Q: What does SevenNet-0 (machine-learned potential) give for the (10-10) face of Cu₂Mg₃PdY₃ [P-62m, No. 189] (6.4 Å thick film)?
A: The surface energy γ is 0.91 J m-2.